Relaxed structures from a DFT study of a Ge dangling bond (backed by three Ge) near the interface of Al2O3 on Ge(001)

They can include metastable forms and reference structures, such as a clean host or a free molecule. Learned potentials proposed many of the starting structures, and made any amorphous part.

A reaction's end (Al52FGe96H5O90), relaxed in r2SCAN:
244
Lattice="11.3521 0 0 0 11.3521 0 0.9681 0.4424 29.8057" pbc="T T T"
O 8.548 8.75 0.086
Ge 2.078 1.976 0.514
Ge 4.401 4.231 0.49
Ge 5.024 10.582 0.459
Ge 7.502 1.421 0.711
Ge 10.593 4.878 0.737
Ge 1.075 6.542 0.809
Ge 7.467 7.462 0.841
Ge 9.903 9.726 0.869
Ge 3.353 0.331 1.913
Ge 5.982 2.933 1.931
Ge 0.299 3.032 1.919
Ge 3.076 5.738 1.962
Ge 5.836 8.803 2.006
Ge 8.846 5.855 2.108
Ge 0.248 8.473 2.079
Ge 8.781 0.054 2.216
Ge 1.757 10.12 3.238
Ge 4.466 7.248 3.349
Ge 10.29 1.551 3.405
Ge 7.339 4.41 3.387
Ge 4.64 1.595 3.526
Ge 1.754 4.303 3.476
Ge 10.187 7.231 3.63
Ge 7.338 9.997 3.575
Ge 0.359 0.126 4.8
Ge 8.798 2.966 4.801
Ge 5.926 5.845 4.803
Ge 3.079 8.673 4.784
Ge 5.974 0.121 4.946
Ge 3.152 2.94 4.925
Ge 0.305 5.738 4.889
Ge 8.768 8.63 5
Ge 1.728 1.507 6.313
Ge 7.415 1.559 6.305
Ge 10.208 4.346 6.283
Ge 4.547 4.419 6.28
Ge 1.689 7.231 6.263
Ge 7.335 7.184 6.333
Ge 4.506 10.032 6.279
Ge 10.248 10.092 6.278
Ge 8.829 0.132 7.721
Ge 0.269 2.929 7.705
Ge 5.958 2.979 7.696
Ge 3.114 5.819 7.696
Ge 8.784 5.755 7.708
Ge 0.264 8.628 7.7
Ge 5.923 8.629 7.719
Ge 3.116 11.429 7.73
Ge 4.556 1.513 9.117
Ge 1.695 4.369 9.118
Ge 7.374 4.361 9.143
Ge 4.514 7.217 9.14
Ge 10.187 7.195 9.13
Ge 1.672 10.03 9.136
Ge 7.373 10.05 9.125
Ge 10.225 1.532 9.161
Ge 3.087 2.888 10.526
Ge 5.952 5.802 10.529
Ge 3.092 8.631 10.544
Ge 8.759 2.913 10.554
Ge 11.621 5.782 10.554
Ge 8.753 8.601 10.561
Ge 11.628 11.448 10.57
Ge 5.988 11.483 10.575
Ge 4.552 4.31 11.868
Ge 10.184 4.318 11.933
Ge 4.51 10.06 11.939
Ge 1.703 1.468 12.034
Ge 1.675 7.243 11.977
Ge 7.307 7.212 12.019
Ge 10.16 10.057 11.958
Ge 7.403 1.52 12.069
Ge 3.137 5.72 13.232
Ge 8.751 5.712 13.335
Ge 11.525 2.838 13.387
Ge 5.933 2.987 13.407
Ge 5.865 8.697 13.425
Ge 11.609 8.721 13.387
Ge 3.184 11.426 13.486
Ge 8.807 11.401 13.508
Ge 1.678 4.318 14.589
Ge 10.128 7.244 14.635
Ge 4.453 7.118 14.72
Ge 4.659 1.498 14.916
Ge 7.461 4.243 14.873
Ge 1.705 10.059 14.949
Ge 7.222 10.129 14.944
Ge 10.262 1.428 15.031
Ge 11.621 5.81 15.842
Ge 2.933 2.792 16.015
Ge 6.25 6.012 16.012
Ge 8.565 8.474 16.052
Ge 8.328 2.341 16.218
Ge 2.732 8.172 16.16
Ge 6.3 0.569 16.538
Ge 0.645 0.332 16.56
O 7.479 7.141 16.707
O 1.35 6.986 16.804
H 10.921 5.071 16.992
O 1.691 1.871 17.073
F 4.771 10.685 17.061
O 9.293 9.204 17.427
O 6.058 3.322 17.54
O 3.326 3.666 17.531
O 3.495 8.528 17.63
O 5.609 5.971 17.707
O 8.763 2.76 17.928
H 9.54 11.406 17.932
H 8.906 0.407 18.098
O 6.587 9.186 18.106
O 11.703 10.952 18.091
Al 4.88 4.383 18.186
O 6.349 0.899 18.376
Al 4.807 9.338 18.412
Al 1.767 3.187 18.569
Al 0.959 6.743 18.607
Al 6.571 7.404 18.563
Al 7.106 2.588 18.76
O 1.69 5.112 18.834
O 11.391 3.071 19.021
Al 8.419 9.288 18.993
O 1.236 8.291 19.229
O 10.728 6.182 19.364
O 8.122 7.527 19.426
Al 11.697 9.746 19.417
Al 9.858 2.229 19.553
O 5.121 7.888 19.557
O 4.478 10.56 19.723
O 4.398 4.739 19.799
O 10.072 9.132 19.901
Al 6.141 11.276 19.897
O 8.15 1.769 20.05
O 6.793 3.728 20.101
Al 11.127 4.569 20.102
O 7.742 10.534 20.061
O 2.502 3.009 20.189
Al 2.709 4.915 20.341
Al 9.777 7.399 20.363
O 10.255 0.71 20.596
O 9.665 3.736 20.658
O 1.389 10.713 20.66
Al 3.165 10.554 20.969
O 2.961 6.574 21.059
Al 5.596 4.453 21.169
Al 4.52 7.554 21.168
Al 8.424 0.368 21.297
Al 8.09 3.205 21.341
O 1.055 4.939 21.302
O 6.221 0.622 21.519
Al 11.633 0.437 21.629
O 5.613 6.169 21.62
O 8.784 6.928 21.846
O 11.179 7.361 21.765
O 3.457 0.711 21.935
Al 2.688 2.416 21.87
Al 1.409 6.592 21.94
O 3.589 9.065 21.897
O 4.476 3.382 22.056
O 6.328 8.47 22.168
O 0.952 1.903 22.308
Al 7.072 6.889 22.29
O 8.553 1.8 22.428
O 7.215 4.336 22.426
O 8.42 10.436 22.721
Al 5.035 0.754 22.815
Al 10.027 7.115 23.084
O 11.283 10.887 23.133
Al 6.85 9.711 23.248
O 2.537 3.253 23.516
O 1.776 6.638 23.598
O 5.261 10.507 23.609
Al 3.956 9.192 23.652
Al 4.255 3.504 23.822
Al 0.858 2.696 24.037
O 7.368 6.464 24.004
Al 9.764 10.308 23.961
Al 8.809 1.895 24.129
O 4.879 1.865 24.205
Al 7.092 4.609 24.166
O 9.958 8.5 24.178
O 10.379 5.821 24.269
O 10.264 2.905 24.361
O 4.478 7.749 24.405
O 5.259 4.83 24.53
Al 1.083 10.92 24.521
O 7.368 2.788 24.635
O 2.666 10.071 24.581
Al 12.133 5.926 24.735
O 7.131 9.108 24.944
O 9.049 11.665 24.949
O 1.295 1.24 25.045
O 0.821 4.236 25.192
Al 9.944 4.39 25.389
Al 4.884 6.423 25.416
Al 7.654 7.442 25.438
O 11.259 10.076 25.562
O 8.163 4.736 25.723
Al 10.725 8.28 25.94
Al 5.199 1.49 25.955
O 12.029 7.005 26.137
O 6.596 0.392 26.155
Al 3.272 10.156 26.337
O 3.743 0.601 26.379
Al 7.308 3.258 26.388
O 9.064 7.656 26.448
Al 6.455 10.003 26.373
O 6.324 6.895 26.505
O 2.767 3.115 26.617
Al 2.145 1.452 26.723
O 3.76 5.913 26.694
Al 8.421 11.738 26.7
O 5.623 3.001 26.784
Al 0.921 3.837 26.966
O 2.774 8.528 26.96
O 4.891 9.64 27.002
O 8.465 2.169 27.06
O 10.45 4.027 27.055
O 1.733 10.985 27.22
Al 2.152 6.849 27.262
O 7.961 10.018 27.365
Al 11.3 10.599 27.41
O 10.025 0.421 27.519
O 11.974 2.171 27.516
Al 3.492 4.355 27.572
O 10.737 8.943 27.653
Al 10.16 2.279 27.795
O 1.792 5.094 27.856
Al 9.011 8.7 27.977
Al 6.388 6.837 28.305
Al 3.871 8.634 28.45
O 6.264 5.197 28.9
O 7.993 7.494 28.913
H 5.551 10.535 28.913
O 2.667 1.366 28.982
O 2.527 7.348 28.972
Al 2.151 11.059 28.993
O 5.229 7.792 29.092
H 10.982 5.048 29.168
O 11.781 10.829 29.302
O 3.969 3.786 29.354
O 9.687 2.558 29.495
O 3.289 9.927 29.49
O 7.332 0.744 29.71

A reaction's end (Al52FGe96H5O90), relaxed in r2SCAN:
244
Lattice="11.3521 0 0 0 11.3521 0 0.9681 0.4424 29.8057" pbc="T T T"
O 8.52 8.756 0.081
Ge 5.02 10.581 0.421
Ge 2.061 1.962 0.521
Ge 4.398 4.237 0.48
Ge 7.479 1.431 0.686
Ge 10.596 4.89 0.731
Ge 1.078 6.55 0.813
Ge 7.462 7.452 0.833
Ge 9.877 9.716 0.876
Ge 3.359 0.33 1.891
Ge 5.98 2.947 1.915
Ge 0.301 3.046 1.915
Ge 3.083 5.75 1.953
Ge 5.834 8.81 1.976
Ge 8.853 5.867 2.103
Ge 0.243 8.483 2.072
Ge 8.778 0.077 2.187
Ge 1.759 10.136 3.216
Ge 4.471 7.268 3.331
Ge 10.289 1.569 3.385
Ge 7.343 4.423 3.367
Ge 4.642 1.61 3.498
Ge 1.765 4.318 3.462
Ge 7.34 10.015 3.538
Ge 10.193 7.244 3.623
Ge 0.369 0.152 4.775
Ge 8.807 2.992 4.779
Ge 5.941 5.87 4.778
Ge 3.089 8.7 4.759
Ge 5.991 0.147 4.906
Ge 3.169 2.961 4.903
Ge 0.324 5.761 4.868
Ge 8.778 8.664 4.972
Ge 1.705 7.262 6.234
Ge 4.527 10.07 6.236
Ge 1.742 1.536 6.285
Ge 7.425 1.582 6.269
Ge 4.567 4.445 6.254
Ge 10.224 4.376 6.251
Ge 7.35 7.218 6.303
Ge 10.26 10.124 6.25
Ge 3.153 0.119 7.689
Ge 8.847 0.176 7.687
Ge 0.29 2.97 7.667
Ge 5.987 3.009 7.664
Ge 8.815 5.801 7.67
Ge 3.14 5.857 7.66
Ge 0.286 8.665 7.664
Ge 5.942 8.676 7.676
Ge 4.576 1.563 9.092
Ge 10.249 1.58 9.118
Ge 1.715 4.416 9.075
Ge 7.417 4.394 9.092
Ge 10.215 7.239 9.101
Ge 4.54 7.266 9.092
Ge 1.717 10.067 9.075
Ge 7.391 10.096 9.085
Ge 5.999 5.851 10.447
Ge 0.34 0.155 10.48
Ge 6.016 0.18 10.541
Ge 3.106 2.954 10.49
Ge 8.815 2.982 10.527
Ge 11.657 5.83 10.524
Ge 3.111 8.664 10.501
Ge 8.79 8.666 10.516
Ge 4.575 4.415 11.794
Ge 10.261 4.367 11.939
Ge 7.349 7.242 11.943
Ge 4.516 10.103 11.882
Ge 10.244 10.132 11.859
Ge 1.707 1.535 11.98
Ge 7.45 1.586 12.009
Ge 1.702 7.285 11.961
Ge 3.176 5.779 13.232
Ge 5.953 3.086 13.29
Ge 8.831 5.809 13.302
Ge 5.88 8.694 13.312
Ge 11.618 8.776 13.338
Ge 11.574 2.874 13.426
Ge 3.151 11.468 13.398
Ge 8.988 11.541 13.392
Ge 1.813 4.311 14.624
Ge 7.398 10.129 14.576
Ge 4.689 1.542 14.71
Ge 4.466 7.202 14.735
Ge 10.19 7.318 14.68
Ge 7.473 4.362 14.763
Ge 1.629 10.161 14.904
Ge 10.152 1.664 15.131
F 4.561 10.198 15.664
Ge 11.726 5.838 15.809
Ge 6.513 0.551 15.944
Ge 6.256 6.072 15.981
Ge 8.554 8.597 16.02
Ge 3.125 2.802 16.099
Ge 2.68 8.268 16.123
Ge 7.958 2.518 16.36
Ge 0.571 0.448 16.561
H 4.199 9.8 16.563
O 7.448 7.268 16.668
O 1.46 7.012 16.837
H 11.007 5.14 16.977
O 1.788 1.906 17.086
O 6.378 3.155 17.376
O 9.079 9.512 17.386
H 6.082 11.595 17.366
O 3.589 9.075 17.459
O 3.581 3.561 17.648
O 5.772 5.857 17.715
O 8.711 2.343 18.054
O 11.718 10.998 18.08
O 6.43 9.146 18.214
Al 5.248 4.23 18.396
Al 6.595 7.343 18.539
Al 1.847 3.136 18.57
Al 0.977 6.743 18.606
O 1.678 5.08 18.824
Al 4.76 9.129 18.758
Al 7.045 2.411 18.967
O 11.415 3.045 18.981
Al 8.347 9.366 18.994
O 5.766 1.279 19.219
O 1.279 8.326 19.166
O 10.743 6.196 19.338
O 8.132 7.573 19.388
Al 11.695 9.777 19.378
Al 9.864 2.211 19.529
O 5.046 7.637 19.609
O 6.609 3.95 19.736
O 4.363 4.769 19.833
O 10.064 9.151 19.833
O 4.43 10.389 19.934
Al 11.2 4.562 20.037
O 7.693 10.646 20.047
O 2.492 2.997 20.227
Al 6.01 11.291 20.213
O 8.101 1.875 20.338
Al 2.707 4.911 20.343
Al 9.777 7.425 20.332
O 10.254 0.683 20.55
O 9.764 3.726 20.679
O 1.347 10.686 20.7
Al 5.619 4.41 21.142
O 2.948 6.558 21.102
Al 3.079 10.468 21.11
O 1.053 4.948 21.295
Al 4.519 7.473 21.307
Al 8.534 11.656 21.348
Al 8.397 3.109 21.599
Al 11.605 0.433 21.655
O 5.644 6.102 21.728
O 11.163 7.367 21.723
O 8.769 6.965 21.817
Al 2.715 2.38 21.877
Al 1.388 6.594 21.942
O 3.436 0.643 22.029
O 3.501 8.979 22.015
O 6.252 11.514 21.989
O 4.563 3.282 22.067
O 6.234 8.495 22.116
O 0.956 1.888 22.324
O 7.26 4.199 22.346
Al 7.068 6.962 22.291
O 8.803 1.662 22.572
O 8.491 10.327 22.677
Al 4.902 0.595 23.069
Al 10.03 7.092 23.06
Al 6.752 9.856 23.114
O 11.259 10.881 23.159
O 2.568 3.244 23.499
O 1.713 6.697 23.603
Al 4.29 3.451 23.817
Al 3.843 9.06 23.771
O 5.104 10.369 23.871
O 7.397 6.428 23.959
Al 9.746 10.239 23.978
Al 0.888 2.685 24.053
Al 7.109 4.571 24.106
O 10.376 5.774 24.234
O 9.994 8.445 24.181
O 4.823 1.821 24.322
Al 8.855 1.824 24.285
O 10.285 2.883 24.433
O 4.436 7.584 24.375
O 5.302 4.762 24.528
O 7.366 2.749 24.586
O 2.577 10.009 24.644
Al 1.036 10.904 24.563
Al 12.122 5.913 24.735
O 7.135 9.11 24.84
O 9.015 11.559 25.002
O 1.31 1.225 25.056
O 0.866 4.227 25.188
Al 9.929 4.389 25.399
Al 4.901 6.332 25.437
Al 7.645 7.459 25.378
O 11.208 10.058 25.589
O 8.151 4.703 25.682
Al 10.716 8.248 25.948
Al 5.167 1.464 26.064
O 12.012 6.968 26.152
O 6.571 11.724 26.19
Al 7.296 3.234 26.344
Al 6.418 9.966 26.278
O 9.045 7.63 26.419
Al 3.236 10.136 26.37
O 3.717 0.568 26.462
O 6.338 6.877 26.471
O 2.762 3.085 26.657
O 3.768 5.869 26.716
Al 8.387 11.671 26.745
Al 2.119 1.43 26.762
O 5.645 2.977 26.829
O 8.5 2.139 26.938
Al 0.91 3.828 26.965
O 2.754 8.495 26.963
O 4.874 9.588 26.957
O 10.448 4.045 27.055
O 1.689 10.961 27.23
Al 2.143 6.821 27.274
O 7.911 9.952 27.332
Al 11.261 10.564 27.444
O 11.935 2.156 27.496
Al 3.471 4.335 27.61
O 9.98 11.735 27.584
O 10.713 8.897 27.665
Al 10.138 2.267 27.775
O 1.778 5.075 27.87
Al 8.982 8.66 27.955
Al 6.398 6.818 28.28
Al 3.883 8.605 28.433
O 6.242 5.18 28.87
O 8.004 7.45 28.906
H 5.545 10.538 28.873
O 2.612 1.355 28.992
O 2.554 7.316 28.974
Al 2.135 11.035 29
O 5.253 7.786 29.071
H 10.978 5.062 29.165
O 11.77 10.793 29.308
O 9.621 2.599 29.443
O 3.959 3.769 29.365
O 3.298 9.913 29.453
O 7.323 0.752 29.664

A reaction's end (Al52FGe96H5O90), relaxed in r2SCAN:
244
Lattice="11.3521 0 0 0 11.3521 0 0.9681 0.4424 29.8057" pbc="T T T"
O 8.524 8.746 0.081
Ge 5.011 10.578 0.411
Ge 2.058 1.96 0.52
Ge 4.395 4.234 0.485
Ge 7.476 1.426 0.68
Ge 10.585 4.882 0.722
Ge 1.07 6.541 0.808
Ge 7.457 7.447 0.827
Ge 9.879 9.71 0.873
Ge 3.348 0.32 1.89
Ge 5.97 2.934 1.916
Ge 0.285 3.036 1.909
Ge 3.068 5.739 1.957
Ge 5.818 8.8 1.964
Ge 8.84 5.853 2.097
Ge 0.233 8.47 2.074
Ge 8.765 0.064 2.184
Ge 1.744 10.125 3.217
Ge 4.455 7.259 3.329
Ge 10.269 1.558 3.384
Ge 7.328 4.412 3.368
Ge 4.625 1.597 3.499
Ge 1.745 4.306 3.462
Ge 7.318 10.002 3.533
Ge 10.175 7.23 3.62
Ge 0.346 0.136 4.774
Ge 8.783 2.975 4.783
Ge 5.918 5.855 4.777
Ge 3.067 8.683 4.761
Ge 5.964 0.127 4.907
Ge 3.144 2.943 4.902
Ge 0.298 5.744 4.87
Ge 8.752 8.646 4.967
Ge 1.678 7.243 6.237
Ge 4.496 10.053 6.244
Ge 10.232 10.105 6.248
Ge 1.713 1.52 6.285
Ge 7.394 1.562 6.272
Ge 4.539 4.427 6.252
Ge 10.197 4.359 6.256
Ge 7.325 7.199 6.302
Ge 8.815 0.151 7.687
Ge 0.258 2.948 7.671
Ge 5.949 2.986 7.667
Ge 3.105 5.829 7.662
Ge 8.782 5.778 7.675
Ge 0.25 8.642 7.667
Ge 5.913 8.65 7.676
Ge 3.109 11.449 7.695
Ge 4.528 1.542 9.097
Ge 10.21 1.556 9.118
Ge 1.677 4.392 9.085
Ge 7.382 4.367 9.094
Ge 4.508 7.238 9.088
Ge 10.181 7.215 9.108
Ge 1.665 10.05 9.087
Ge 7.361 10.066 9.087
Ge 5.955 5.814 10.447
Ge 3.051 2.922 10.509
Ge 8.779 2.953 10.53
Ge 11.621 5.807 10.537
Ge 3.07 8.637 10.488
Ge 8.752 8.632 10.529
Ge 5.974 11.504 10.529
Ge 11.62 11.477 10.504
Ge 4.525 4.386 11.799
Ge 10.218 4.337 11.946
Ge 7.313 7.192 11.945
Ge 4.478 10.072 11.864
Ge 10.177 10.1 11.903
Ge 1.629 1.508 12.004
Ge 7.399 1.552 11.999
Ge 1.669 7.274 11.963
Ge 3.141 5.77 13.233
Ge 5.913 3.047 13.279
Ge 8.789 5.762 13.318
Ge 5.824 8.64 13.29
Ge 11.603 8.766 13.358
Ge 3.095 11.422 13.376
Ge 8.863 11.488 13.434
Ge 11.499 2.855 13.471
Ge 1.765 4.319 14.618
Ge 7.294 10.022 14.639
Ge 4.597 1.515 14.668
Ge 4.439 7.184 14.742
Ge 10.168 7.288 14.659
Ge 7.419 4.296 14.777
Ge 1.629 10.149 14.936
Ge 10.057 1.574 15.157
Ge 11.721 5.863 15.823
Ge 6.316 0.435 15.989
Ge 6.244 6.048 15.981
Ge 8.567 8.541 16.037
Ge 3.073 2.813 16.077
Ge 2.752 8.325 16.162
Ge 7.899 2.455 16.433
Ge 11.888 0.449 16.562
O 7.495 7.182 16.662
O 1.442 7.047 16.807
O 1.673 1.987 17.013
H 10.997 5.157 16.983
F 5.144 11.079 17.155
O 6.383 3.14 17.391
O 9.175 9.454 17.368
O 3.558 8.931 17.535
O 3.575 3.53 17.633
O 5.767 5.846 17.709
O 8.716 2.35 18.086
O 6.585 9.131 18.144
O 11.723 11.034 18.1
Al 5.247 4.23 18.396
Al 6.629 7.335 18.548
Al 1.84 3.159 18.569
Al 0.987 6.76 18.584
Al 4.876 9.258 18.588
H 2.84 0.675 18.693
H 3.527 0.94 18.817
O 1.695 5.096 18.797
Al 7.07 2.444 19.021
O 11.417 3.065 19.002
Al 8.372 9.361 18.971
O 5.802 1.315 19.248
O 1.25 8.329 19.181
O 10.757 6.204 19.337
O 8.173 7.559 19.389
Al 11.701 9.79 19.386
O 5.125 7.739 19.544
Al 9.885 2.227 19.567
O 6.624 3.995 19.727
O 4.371 4.783 19.822
O 10.069 9.176 19.844
O 4.534 10.375 19.93
O 7.734 10.665 20.03
Al 11.21 4.587 20.053
O 2.495 3.04 20.229
Al 6.059 11.311 20.221
Al 2.715 4.944 20.326
Al 9.8 7.441 20.332
O 8.128 1.904 20.375
O 10.28 0.696 20.565
O 9.79 3.744 20.718
O 1.383 10.696 20.692
Al 5.635 4.445 21.135
O 2.974 6.603 21.055
Al 3.138 10.483 21.055
Al 4.553 7.53 21.211
O 1.078 4.993 21.286
Al 8.561 11.662 21.361
Al 8.433 3.123 21.646
Al 11.644 0.435 21.656
O 5.666 6.147 21.679
O 11.186 7.398 21.723
O 8.793 6.975 21.824
Al 2.742 2.4 21.865
Al 1.423 6.644 21.919
O 3.484 0.664 21.99
O 3.535 9.002 21.989
O 6.307 11.539 21.998
O 4.587 3.31 22.06
O 6.271 8.526 22.114
O 0.987 1.893 22.325
O 7.273 4.219 22.348
Al 7.087 6.988 22.282
O 8.84 1.664 22.595
O 8.523 10.334 22.683
Al 4.933 0.611 23.053
Al 10.057 7.107 23.056
Al 6.783 9.874 23.119
O 11.288 10.886 23.159
O 2.593 3.254 23.495
O 1.742 6.711 23.586
Al 3.872 9.072 23.745
Al 4.313 3.465 23.809
O 5.128 10.387 23.861
O 7.4 6.444 23.956
Al 9.777 10.248 23.981
Al 0.916 2.692 24.051
Al 7.124 4.59 24.107
O 10.401 5.785 24.229
O 10.017 8.454 24.186
O 4.845 1.833 24.312
Al 8.882 1.831 24.306
O 10.309 2.895 24.441
O 4.452 7.615 24.401
O 5.317 4.777 24.528
O 7.388 2.763 24.583
O 2.603 10.014 24.637
Al 1.064 10.909 24.56
Al 12.152 5.923 24.718
O 7.151 9.121 24.847
O 9.04 11.562 25.011
O 1.332 1.231 25.058
O 0.893 4.239 25.185
Al 9.95 4.406 25.398
Al 4.913 6.347 25.438
Al 7.656 7.467 25.377
O 11.232 10.066 25.59
O 8.17 4.717 25.682
Al 10.734 8.251 25.945
Al 5.184 1.47 26.056
O 12.034 6.974 26.141
O 6.588 11.73 26.192
Al 7.315 3.243 26.338
Al 6.431 9.972 26.282
O 9.06 7.633 26.416
Al 3.258 10.137 26.361
O 3.734 0.572 26.457
O 6.352 6.882 26.476
O 2.777 3.088 26.663
O 3.782 5.876 26.719
Al 8.403 11.673 26.748
Al 2.136 1.433 26.763
O 5.664 2.982 26.825
O 8.52 2.145 26.927
Al 0.927 3.834 26.961
O 2.768 8.503 26.971
O 4.89 9.597 26.971
O 10.466 4.054 27.055
O 1.706 10.963 27.233
Al 2.157 6.827 27.271
O 7.924 9.956 27.338
Al 11.275 10.569 27.439
O 11.948 2.162 27.496
Al 3.482 4.342 27.61
O 9.993 11.739 27.593
O 10.725 8.902 27.663
Al 10.152 2.274 27.774
O 1.791 5.081 27.872
Al 8.993 8.658 27.95
Al 6.401 6.819 28.281
Al 3.892 8.611 28.441
O 6.241 5.184 28.88
O 8.009 7.448 28.901
H 5.54 10.544 28.859
O 2.623 1.352 28.99
O 2.556 7.321 28.977
Al 2.145 11.03 29
O 5.258 7.786 29.081
H 10.97 5.055 29.154
O 11.78 10.791 29.313
O 9.618 2.6 29.441
O 3.961 3.767 29.37
O 3.306 9.912 29.472
O 7.316 0.75 29.662
